Simulation summary

r2SCAN+rVV10 run on C15H17ClN2O [P-1] finished: heat of formation = -0.18 eV per atom